{"formula": "Ru substituting for Al at the Σ5 (310)[001] symmetric tilt grain boundary in θ-CuAl2", "case": "1.1 solute atoms per nm²", "xc": "r2SCAN", "remark": "not checked against measurements; may include another fault beside the boundary", "segregation energy from the same sort of site in bulk CuAl2 (negative if bound) (most stable site) [eV]": -0.72}